Calculated properties

formula, symmetry, system, theory, remark, result
Mn in place of Ti paired with a vacancy of O at the head-to-tail 90° domain wall on (101) in tetragonal PbTiO3, -, "charge 0, defect at (0.5, 0.5, 0.5) and (0.5, 0.5, 0) of the non-polar parent's cell, one defect per 89 Å² of wall", r2SCAN on r2SCAN+rVV10 geometries, not checked against measurements; a lower bound, "highest overall energy barrier for domain-wall motion past the defect in the easier direction 0.375 eV; overall energy barrier for the domain wall to pass the defect, harder direction 0.408 eV; barrier to domain-wall motion in the defect-free reference, same wall area 0.047 eV"
interstitial H in amorphous In-Zn oxide (In:Zn = 2:1), -, 168-atom sample no. 6, DD-PBE0 + transition-state theory with r2SCAN prefactors, "a learned potential made the glass; the activation energy is too high, to judge by measurements; corrected for the glass's own relaxation", lg(D / cm² s⁻¹) at 100 °C for q = +1 -14.1; lg(D / cm² s⁻¹) at 200 °C for q = +1 -11.7; lg(D / cm² s⁻¹) at 300 °C for q = +1 -10.0; lg(D / cm² s⁻¹) at 400 °C for q = +1 -8.8
clean Ta(110), -, "ordered monolayer of the sulfonic acid C18H38O3S (R-SO3H → RSO3* + ½ H2, R = octadecyl)", BEEF-vdW on rev-vdW-DF2 geometries, "not checked against measurements; a small difference, which magnifies errors", grafting energy per additional molecule between grafting densities of 3.72 and 4.35 nm⁻² (negative = favourable) -3.3 eV; grafting energy per additional molecule between grafting densities of 4.35 and 5.21 nm⁻² (negative = favourable) -1.6 eV
monoclinic HfO2, P21/c, "Ti on Hf's site next to a vacancy of O, on the O site with 3 Hf neighbours at a mean 2.08 Å, net spin 1 μB at charge +1 and 2 μB at charge 0", HSE06, such values missed their lab check, "relaxation energy in charge state +1, from the equilibrium geometry of charge state 0 1.05 eV; Huang–Rhys factor in charge state +1, starting from the geometry of charge state 0 30; effective mode energy in charge state +1, one-dimensional +1/0 configuration coordinate 29 meV; relaxation energy in charge state 0, from the equilibrium geometry of charge state +1 1.05 eV; Huang–Rhys factor in charge state 0, starting from the geometry of charge state +1 29; effective mode energy in charge state 0, one-dimensional +1/0 configuration coordinate 30 meV"
the gas-phase dissociative ionization e⁻ + OsOCl4 → OsOCl3⁺ + Cl + 2 e⁻, -, -, CCSD(T)//ωB97X-D3(BJ), not checked against measurements; some of this molecule's thresholds have a large triples correction, 0 K thermochemical threshold energy 11.64 eV
wurtzite AlN, P63mc, "O on N's site next to Si on Al's site, charge +1, spin 1/2, about Cs symmetry", PBEsol on HSE06 geometries, this charge is never the stable one, total aluminum spin population 0.12 electrons; total nitrogen spin population 0.27 electrons; total oxygen spin population 0.16 electrons; total silicon spin population 0.46 electrons
"one-layer AlInSSe2 sheet isostructural with α-In2Se3, atomic layers Se-Al-S-In-Se counted from the bottom", -, "relaxed from a polar start, fourfold metal below and sixfold above", LDA, not checked against measurements, "in-plane lattice constant 3.832 angstrom; thickness between the outermost atomic planes 6.21 angstrom; signed height of the middle anion over the average metal z 0.281 angstrom; P_2D (out of plane, positive upward) -13.43 pC/m; ΔV (vacuum above minus vacuum below) -1.516 V"
CH2* on Al/Co-terminated CoAl(110) precovered with 7.7 CH3/nm², -, 0.91 nm² cell, rev-vdW-DF2, -, closest C(ads)–Co(surf) contact 1.94 angstrom; closest C(ads)–Al(surf) contact 2.12 angstrom; C–H bond length in the adsorbate 1.11 angstrom
cubic NbC, #225, "in tension along [111], other stresses relaxed", RPBE, past the first instability in r2SCAN, "σ_true (tension, ε = 12.5%) 46.0 GPa; σ_true (tension, ε = 15%) 53.0 GPa; σ_true (tension, ε = 17.5%) 58.9 GPa; σ_true (tension, ε = 20%) 63.6 GPa; σ_true (tension, ε = 22.5%) 67.0 GPa; σ_true (tension, ε = 25%) 69.5 GPa"
bare Rh(111), -, "ordered monolayer of the carboxylic acid C13H23F3O2 (R-COOH → RCOO* + ½ H2, R = 12,12,12-trifluorododecyl)", BEEF-vdW on rev-vdW-DF2 geometries, this kind of calculation missed its lab check, "most stable coverage by energy per molecule (among 3.22, 4.02 and 4.6) 4.02 molecules/nm²"
hydroxylated MgO(111) (13.1 bridging OH/nm²) after OH → F exchange at 13.1 sites per nm², -, "reaction OH(surface) + 1/2 F2(g) → F(surface) + 1/2 O2(g) + 1/2 H2(g), 0.92 nm² cell", RPBE//r2SCAN+rVV10, not checked against measurements, average ΔE of reaction over the coverage range from zero to the present coverage -1.11 eV
amorphous In-Ga-Zn oxide (In:Ga:Zn = 1:3:2), -, "O atom (bonded to 1 In and 3 Zn; 3.33 Å from the defect) at interstitial H (charge +1; as a hydroxyl; nearest metals Ga at 2.4 Å, Zn at 2.6 Å, In at 3.0 Å, Ga at 3.1 Å and Zn at 3.3 Å)", r²SCAN, such values missed their lab check; a learned potential made the glass, C_Q(¹⁷O) -2.35 MHz; η (EFG) 0.62
hydroxylated (1-102) surface of α-Al2O3 at OH coverages of 4.1 nm⁻² (terminal) and 4.1 nm⁻² (bridging), -, "band of the bend of OH bonded to three Al (the higher in wavenumber of 2 such; 4 modes per cell) at the reacting site before the step O-H* + HfCl4 → O-HfCl3* + HCl, 1.2 nm² cell", PBEsol, "not checked against measurements; rough, from few k-points", "absolute IR intensity A per cell (E ∥ surface, both directions summed) 1900 km/mol"
"Y,P-codoped polar orthorhombic Hf0.5Zr0.5O2 (Pca2₁) with 3.12% Y and 3.12% P on the cation sites", -, "stress-free, one quasi-random Hf15Zr15YPO64 cell", r2SCAN+rVV10, -, ECN of P 4.0; mean P bond length 1.568 angstrom; ECN of O 3.2; mean O bond length 2.097 angstrom
amorphous Si3N4 with 4.3 NH2 and 4.3 NH per nm², -, "etch step (*N)3Si(OH) + H2O(g) + H2O(g) → (*N)2Si(OH)2 + *NH + H2O(g) (H2O breaking the Si-N back bond, with a second H2O as the proton's relay), at the Si that starts bonded to O at 1.65, N at 1.74, N at 1.75 and N at 1.77 Å, whose 1.75 Å bond breaks, 1.16 nm² cell", r2SCAN+rVV10, "one patch of a glass that a learned potential made; one site of one small amorphous model; the surface is metastable, as it has a lower form", zero-point energy term ΔZPE in the reaction barrier from the adsorbed state -0.08 eV; ZPE(TS) − ZPE(separated reactants) 0.12 eV; zero-point energy correction to the co-adsorption energy of the two reactant molecules 0.20 eV
elementary reaction Al(CH3)2(ads) + ZrI4(ads) → Al(CH3)2I(ads) + ZrI3(ads) on the Al-terminated (110) surface of ZrAl3 (D0_23), -, -, RPBE//rev-vdW-DF2, this method puts whole depositions too far uphill, reaction energy at infinite separation of the adsorbed species 0.20 eV
bare α-quartz SiO2(0001) reconstructed with surface Si-O-Si bridges, -, "band of the antisymmetric N-C stretch of CH3 bonded to N (mixed with the rock of CH3 bonded to N; one mode per cell) at the reacting site after the step SiMe3(NMe2) → SiMe3* + NMe2*, 1.4 nm² cell", rev-vdW-DF2, not checked against measurements; the product may have lower forms, I_IR per cell (E ⊥ surface) 0.1 km/mol
bare SrO-terminated tetragonal SrTiO3(001) after adsorption of 9.9 HF per nm², -, 1.21 nm² cell, r2SCAN+rVV10, "a rebuilt layer, which a real surface needn't reach; from a provisional projection", "ICOHP(F-Sr), mean for added F bonded to 2 Sr -0.94 eV; ICOBI-derived mean bond order of F–Sr bonds formed by added F having 2 Sr in the first coordination shell 0.10"
orthorhombic RhSi, #62, "phosphorus in an interstitial position (P_i), most stable site, P taken from P2 gas", RPBE on rescaled r2SCAN geometries, "not checked against measurements; the lowest interstitial has a host atom off its site, which may take a high barrier to reach; in the undisturbed crystal it would dissolve less, bind to vacancies more strongly and perhaps move faster", solution energy without ZPE correction 1.87 eV; solution energy including r2SCAN zero-point energy 1.91 eV
"Si0.5Ge0.5(100), with OH on each dimer's Si and H on its Ge, on alternate sides of the row", -, "C atom (in C2H5Zn; bonded to 2 H, C and Zn) of reacted ZnEt2 (split into C2H5Zn (on Ge and O) and C2H5 (on Si)), coverage 0.82 per nm²", HSE06 ΔSCF on r2SCAN+rVV10 geometries, not checked against measurements; one random arrangement of the alloy; other products may be lower, "C 1s binding energy shift referenced to C bonded to 2 H, C and Zn in gaseous diethylzinc -1.17 eV"
vapor-phase conversion of TaCl5 and GeH4 into TaHCl4 and GeH3Cl by exchange of ligands, -, -, r2SCAN-D4//ωB97X-D3(BJ), not checked against measurements, "enthalpy of activation at 298 K (singlet pathway, from separated reactants) 90.3 kJ/mol"
cubic GaP, #216, "(111) face, 18.9 Å slab, with a stepped cut in a cell of 7.71 × 7.71 Å at 60°, on one of the slab's two faces, for the P atom 0.16 Å below the outermost atom", r²SCAN, may depend on the slab's thickness, QTAIM atomic charge -0.94 e; d_min(P-Ga) 2.395 angstrom
Ga on Si's site near the interface of amorphous SiO2 on amorphous InGaZnO4, -, "1.0 Å into the amorphous SiO2 from interface 2, at a site bonded to 4 O", HSE06, one site in one model; involves a charge at which the stack's own anions bond to each other; this method missed its lab check; includes rebonding, configuration coordinate displacement ΔQ for the +1/-1 transition 16.7 amu^½ Å
GaAs, -, "lithium-gallium pair (Li_i–Ga_As), charge -1, atom: As with 4 Ga at 2.45 to 2.54 Å and 1 Li at 2.56 Å, 2.6 Å from the defect", PBEsol ΔSCF on r2SCAN geometries, such values missed their lab check; one k-point can split like atoms by about 0.3 eV, ΔE_B(As 3d) relative to the perfect crystal -0.22 eV
solid Fe(C8H14NO)2 (C8H14NO has SMILES CC([O-])=CC(C)=NC(C)C), -, "molecular crystal, space group Iba2, 4 formula units per primitive cell", r2SCAN-D4//rev-vdW-DF2, "the same calculation in rev-vdW-DF2 missed its lab check on differences between like compounds; melting and decomposition are ignored; this method overstates metal-organics' vapor pressures, on average over tenfold", log10 of the vapor pressure in Pa at 25 °C -3.7; log10 of the vapor pressure in Pa at 125 °C 1.8; log10 of the vapor pressure in Pa at 175 °C 3.6; log10 of the vapor pressure in Pa at 225 °C 5.0; equilibrium sublimation temperature at p = 1 Torr 407 K
layered hexagonal (held flat) AlN with C on 2.08% of the anion sites and O on 2.08% of the anion sites, -, "stress-free, Al48CN46O cell", HSE06 on r2SCAN+rVV10 geometries, this method missed its lab check, calculated VBM–CBM gap (counting any defect levels) 4.60 eV
ZrSiO4, I41/amd, "Al on Si's site next to N on O's site, charge +3, spin 1/2, about C1 symmetry, nucleus: O with 1 Si at 1.63 Å and 2 Zr at 2.16 to 2.23 Å, 3.17 Å from the atom with the most spin", HSE06, -, "isotropic ¹⁷O HFCC -1.26 MHz; axial component of the ¹⁷O hyperfine tensor, (A∥ − A_iso)/2 -0.96 MHz; C_Q(¹⁷O) -2.40 MHz; quadrupole asymmetry parameter 0.71; net unpaired spin inside the atomic Voronoi polyhedron 0.005 electrons; p-orbital spin population in the atom's PAW sphere 0.004 electrons"
fluorine at the coincidence-lattice interface of iridium (111) with the (0001) face of β-phase Si3N4, -, "one solute atom per 1.60 nm², matched at 25:3 surface cells, rotated by 30°, Si3N4 strained by 3.2% and 3.2%", RPBE, "not checked against measurements; an idealized interface, with no sites tried inside the Si3N4", "E_seg,min (from a bulk Ir substitutional site, negative if bound) -4.31 eV"
Ge(110) surface with each topmost Ge atom bonded to one H atom, -, "etch step (*Ge)(*GeH)2GeH + N2O(g) → (*GeH)2GeH-O-*Ge + N2(g) (N2O inserting O into the Ge-Ge back bond), 1.36 nm² cell", r2SCAN+rVV10, -, zero-point energy term ΔZPE in the reaction barrier from the adsorbed state -0.09 eV; ZPE(TS) − ZPE(separated reactants) -0.08 eV; ZPE correction to the reactant adsorption energy 0.01 eV; ZPE(separated products) − ZPE(separated reactants) -0.06 eV
amorphous BN (sp²-bonded) containing one interstitial Ni atom, -, mean over cells' lowest sites, PBEsol on r2SCAN geometries, not checked against measurements; the glass is a bond-switching model; inside a band, double donor level (2+/+) above E_v -0.23 eV
amorphous HfSiO4, -, "reaction Hf-O + H2S → Hf-SH + H-O of one molecule with one Hf-O bond, at one 2.06 Å bond picked as typical, with the attacked Hf bonded to 6 O, and the leaving O to 3 Hf at angles of 111° and 115° to the bond", r2SCAN+rVV10, not checked against measurements; a learned potential made the glass; other bonds change too; the search is unsure in glasses with a metal, energy of the pre-reaction complex relative to the gas-phase molecule and the bare glass 0.78 eV
amorphous In-Ga-Zn-O (In:Ga:Zn = 5:1:3), -, "O atom (of a hydroxyl; neighbours In at 2.21 Å (which has 6 O), In at 2.24 Å (5 O), In at 2.37 Å (6 O); H at 0.992 Å; 0.99 Å from the defect) at interstitial H (charge +1; as a hydroxyl; nearest metals Ga at 2.5 Å, In at 2.6 Å, In at 2.6 Å, In at 2.9 Å and In at 3.1 Å)", LAK on r2SCAN geometries, such values missed their lab check; a learned potential made the glass, C_Q(¹⁷O) -5.17 MHz; η (EFG) 0.46